At the HSE06 level, model D of the Si(110)–SiO2 interface with one silicon atom migrating along the O–Si⁴⁺–O linkage around site 25 (Si–O–Si = 141° and 127°) shows a defect formation energy relative to the atom in c-Si of 3.39 eV, a total-energy change for the migration step of 0.776 eV and a migration energy of 3.05 eV.